DFT results

compound, case, method, "r(Ge–F) (newly formed bond, product) [Å]", "r(Ge–H) (newly formed bond, product) [Å]"
slab of Ge(110) whose top-layer atoms are each capped with one F, "etch step (*Ge)(*GeF)GeF2 + HF(g) → (*Ge)GeF3 + *GeHF (HF breaking the Ge-Ge chain bond; once the site has reacted with 1 F2), cell area 1.36 nm²", r2SCAN+rVV10, 1.73, 1.52